First-principles data

PmCu2BS4 (P3121)
functional: r²SCAN
density: 4.93 g/cm³
energy above competing phases: 5 meV/atom